First-principles data

| Compound | System | Functional | Remark | Result |
|---|---|---|---|---|
| gaseous GaMe(nPr)⁻ | singlet, anion of: methyl(propyl)gallium | ωB97X-D3(BJ) | - | Ga partial atomic charge (Hirshfeld) -0.18 e; Hirshfeld fragment charge of the CH3 ligand -0.39 e; Hirshfeld charge on the propyl ligand -0.43 e |
| gaseous Ga(NMe2)3 | name: tris(dimethylamido)gallium | ωB97X-D3(BJ) | - | Ga partial atomic charge (Hirshfeld) 0.55 e; net Hirshfeld charge of each dimethylamido group -0.18 e |
| gaseous GaF3(py)⁻ | doublet, anion of: trifluoro(pyridine)gallium | ωB97X-D3(BJ) | - | Ga partial atomic charge (Hirshfeld) 0.59 e; q_Hirshfeld per F atom -0.38 e; Hirshfeld charge on the pyridine ligand -0.45 e; unpaired spin population on gallium from Hirshfeld analysis 0.02; Hirshfeld spin population ρ_spin of each F 0.00; Hirshfeld spin population on the pyridine ligand 0.98 |
| gaseous Ga(O)H | name: hydridooxogallium | ωB97X-D3(BJ) | - | Ga partial atomic charge (Hirshfeld) 0.58 e; O partial atomic charge (Hirshfeld) -0.52 e; H partial atomic charge (Hirshfeld) -0.06 e |
| gaseous GaMe2(OEt)⁺ | doublet, cation of: ethoxodimethylgallium | ωB97X-D3(BJ) | - | Ga partial atomic charge (Hirshfeld) 0.66 e; net charge on each methyl ligand from Hirshfeld population analysis -0.01 e; q_Hirshfeld(OEt) 0.36 e; unpaired spin population on gallium from Hirshfeld analysis 0.01; Hirshfeld spin population on each methyl ligand 0.02; ethoxy group spin population (Hirshfeld) 0.95 |
| gaseous GaF3(C2H4)⁺ | doublet, in loosely held pieces, cation of: (ethylene)trifluorogallium | ωB97X-D3(BJ) | - | Ga partial atomic charge (Hirshfeld) 0.91 e; minimum Hirshfeld atomic charge q(F) -0.23 e; most positive stockholder (Hirshfeld) charge of any F atom -0.21 e; unpaired spin population on gallium from Hirshfeld analysis 0.01; lowest Hirshfeld spin population among the fluorine atoms 0.00; maximum Hirshfeld N_α − N_β on one F atom 0.06 |
| gaseous GaBr3(NCMe)⁻ | doublet, in loosely held pieces, anion of: (acetonitrile)tribromogallium | ωB97X-D3(BJ) | - | Ga partial atomic charge (Hirshfeld) 0.13 e; q_Hirshfeld per Br atom -0.34 e; unpaired spin population on gallium from Hirshfeld analysis 0.64; Hirshfeld spin population ρ_spin of each Br 0.12 |
| gaseous GaMe3(AsH3) | name: (arsine)trimethylgallium | ωB97X-D3(BJ) | - | Ga partial atomic charge (Hirshfeld) 0.38 e; net charge on each methyl ligand from Hirshfeld population analysis -0.20 e; Hirshfeld charge on the arsine ligand 0.23 e |
| gaseous GaMe2Et⁺ | doublet, cation of: ethyldimethylgallium | ωB97X-D3(BJ) | - | Ga partial atomic charge (Hirshfeld) 0.68 e; net charge on each methyl ligand from Hirshfeld population analysis 0.00 e; q_Hirshfeld(Et) 0.32 e; unpaired spin population on gallium from Hirshfeld analysis 0.15; Hirshfeld spin population on each methyl ligand 0.05; Hirshfeld ρ_spin(C₂H₅) 0.75 |
| gaseous GaMeI2⁻ | doublet, anion of: diiodo(methyl)gallium | ωB97X-D3(BJ) | - | Ga partial atomic charge (Hirshfeld) 0.07 e; Hirshfeld fragment charge of the CH3 ligand -0.27 e; q_Hirshfeld per I atom -0.40 e; unpaired spin population on gallium from Hirshfeld analysis 0.64; spin population on the CH₃ ligand from Hirshfeld analysis 0.13; Hirshfeld spin population ρ_spin of each I 0.11 |
| gaseous GaMe2(SiH3)⁻ | doublet, anion of: dimethyl(silyl)gallium | ωB97X-D3(BJ) | - | Ga partial atomic charge (Hirshfeld) 0.02 e; net charge on each methyl ligand from Hirshfeld population analysis -0.32 e; Hirshfeld group charge q(silyl) -0.38 e; unpaired spin population on gallium from Hirshfeld analysis 0.68; Hirshfeld spin population on each methyl ligand 0.08; Hirshfeld spin population on the SiH₃ ligand 0.16 |
| gaseous GaMe3(NHMe2)⁺ | doublet, cation of: (dimethylamine)trimethylgallium | ωB97X-D3(BJ) | - | Ga partial atomic charge (Hirshfeld) 0.51 e; minimum Hirshfeld partial charge on any one CH3 ligand -0.08 e; q_max (Hirshfeld, single CH3 ligand) 0.21 e; Hirshfeld charge on the dimethylamine ligand 0.43 e; unpaired spin population on gallium from Hirshfeld analysis 0.13; lowest spin population on any one methyl ligand from Hirshfeld analysis 0.05 |
| gaseous GaMe2(iPr) | name: isopropyldimethylgallium | ωB97X-D3(BJ) | - | Ga partial atomic charge (Hirshfeld) 0.51 e; net charge on each methyl ligand from Hirshfeld population analysis -0.17 e; Hirshfeld charge on the isopropyl group -0.16 e |
| gaseous GaF3(CO)⁻ | doublet, anion of: carbonyltrifluorogallium | ωB97X-D3(BJ) | - | Ga partial atomic charge (Hirshfeld) 0.51 e; q_Hirshfeld per F atom -0.39 e; Hirshfeld (stockholder) charge of bound CO -0.35 e; unpaired spin population on gallium from Hirshfeld analysis 0.16; Hirshfeld spin population ρ_spin of each F 0.01; unpaired spin population on the carbon monoxide ligand from Hirshfeld analysis 0.79 |
| gaseous GaHBr⁺ | singlet, cation of: bromohydridogallium | ωB97X-D3(BJ) | - | Ga partial atomic charge (Hirshfeld) 0.86 e; H partial atomic charge (Hirshfeld) 0.03 e; Br partial atomic charge (Hirshfeld) 0.11 e |
| gaseous GaClI⁻ | singlet, anion of: chloroiodogallium | ωB97X-D3(BJ) | - | Ga partial atomic charge (Hirshfeld) -0.05 e; Cl partial atomic charge (Hirshfeld) -0.45 e; I partial atomic charge (Hirshfeld) -0.50 e |
| gaseous Ga(allyl)3 | name: tris(allyl)gallium | ωB97X-D3(BJ) | - | Ga partial atomic charge (Hirshfeld) 0.46 e; least positive Hirshfeld charge on one allyl ligand -0.17 e; most positive Hirshfeld charge on one allyl ligand -0.14 e |
| gaseous GaH2Cl | name: chlorodihydridogallium | ωB97X-D3(BJ) | - | Ga partial atomic charge (Hirshfeld) 0.46 e; q_Hirshfeld per H atom -0.11 e; Cl partial atomic charge (Hirshfeld) -0.24 e |
| gaseous Ga(OSiH3)⁺ | doublet, cation of: (siloxo)gallium | ωB97X-D3(BJ) | - | Ga partial atomic charge (Hirshfeld) 0.98 e; Hirshfeld charge on the siloxo ligand 0.02 e; unpaired spin population on gallium from Hirshfeld analysis 0.74; Hirshfeld spin population on the siloxo ligand 0.26 |
| gaseous GaS⁺ | triplet, cation of: gallium monosulfide | ωB97X-D3(BJ) | - | Ga partial atomic charge (Hirshfeld) 0.71 e; S partial atomic charge (Hirshfeld) 0.28 e; unpaired spin population on gallium from Hirshfeld analysis 0.03; unpaired spin population on sulfur from Hirshfeld analysis 1.97 |
| gaseous GaMe(Me-amd)⁻ | singlet, anion of: (N,N'-dimethylacetamidinato)(methyl)gallium | ωB97X-D3(BJ) | - | Ga partial atomic charge (Hirshfeld) -0.15 e; Hirshfeld fragment charge of the CH3 ligand -0.38 e; Hirshfeld charge on the N,N'-dimethylacetamidinato ligand -0.47 e |
| gaseous Ga(OiPr)2⁺ | singlet, cation of: diisopropoxogallium | ωB97X-D3(BJ) | - | Ga partial atomic charge (Hirshfeld) 0.80 e; Hirshfeld charge on each isopropoxo ligand 0.10 e |
| gaseous GaMe(NH2)2⁻ | doublet, anion of: diamido(methyl)gallium | ωB97X-D3(BJ) | the ion is at best metastable | Ga partial atomic charge (Hirshfeld) 0.02 e; Hirshfeld fragment charge of the CH3 ligand -0.32 e; Hirshfeld partial charge of each amido group -0.35 e; unpaired spin population on gallium from Hirshfeld analysis 0.68; spin population on the CH₃ ligand from Hirshfeld analysis 0.12; Hirshfeld spin population ρ_s of each NH₂ ligand 0.10 |
| gaseous Ga(MeCp)Me⁻ | singlet, rearranged, anion of: methyl(methylcyclopentadienyl)gallium | ωB97X-D3(BJ) | - | Ga partial atomic charge (Hirshfeld) 0.03 e |
| gaseous Ga(OH)⁺ | doublet, cation of: hydroxogallium | ωB97X-D3(BJ) | - | Ga partial atomic charge (Hirshfeld) 1.01 e; Hirshfeld (stockholder) charge of coordinated OH -0.01 e; unpaired spin population on gallium from Hirshfeld analysis 0.72; sum of Hirshfeld spin populations on O and H of the hydroxo ligand 0.28 |
| gaseous GaF3(SMe2)⁺ | doublet, in loosely held pieces, cation of: (dimethyl sulfide)trifluorogallium | ωB97X-D3(BJ) | - | Ga partial atomic charge (Hirshfeld) 0.87 e; minimum Hirshfeld atomic charge q(F) -0.28 e; most positive stockholder (Hirshfeld) charge of any F atom -0.25 e; unpaired spin population on gallium from Hirshfeld analysis 0.00; lowest Hirshfeld spin population among the fluorine atoms 0.00; maximum Hirshfeld N_α − N_β on one F atom 0.03 |
| gaseous GaMePh⁻ | singlet, anion of: methyl(phenyl)gallium | ωB97X-D3(BJ) | - | Ga partial atomic charge (Hirshfeld) -0.15 e; Hirshfeld fragment charge of the CH3 ligand -0.37 e; Hirshfeld charge on the phenyl ligand -0.49 e |
| gaseous GaMe(OiPr)⁺ | singlet, cation of: isopropoxo(methyl)gallium | ωB97X-D3(BJ) | - | Ga partial atomic charge (Hirshfeld) 0.85 e; Hirshfeld fragment charge of the CH3 ligand 0.11 e; total Hirshfeld charge of the OCH(CH₃)₂ fragment 0.04 e |
| gaseous GaF3(NHMe2) | name: (dimethylamine)trifluorogallium | ωB97X-D3(BJ) | - | Ga partial atomic charge (Hirshfeld) 0.59 e; q_Hirshfeld per F atom -0.33 e; Hirshfeld charge on the dimethylamine ligand 0.39 e |
| gaseous GaHCl2 | name: dichlorohydridogallium | ωB97X-D3(BJ) | - | Ga partial atomic charge (Hirshfeld) 0.50 e; H partial atomic charge (Hirshfeld) -0.08 e; q_Hirshfeld per Cl atom -0.21 e |
| gaseous GaMe2(nBu)⁺ | doublet, cation of: butyldimethylgallium | ωB97X-D3(BJ) | - | Ga partial atomic charge (Hirshfeld) 0.61 e; net charge on each methyl ligand from Hirshfeld population analysis -0.01 e; Hirshfeld charge on the butyl ligand 0.43 e; unpaired spin population on gallium from Hirshfeld analysis 0.15; Hirshfeld spin population on each methyl ligand 0.06; Hirshfeld spin population on the butyl ligand 0.74 |
| gaseous GaCl3(OMe2) | name: trichloro(dimethyl ether)gallium | ωB97X-D3(BJ) | - | Ga partial atomic charge (Hirshfeld) 0.43 e; minimum Hirshfeld atomic charge q(Cl) -0.24 e; most positive stockholder (Hirshfeld) charge of any Cl atom -0.23 e; Hirshfeld charge on the dimethyl ether ligand 0.27 e |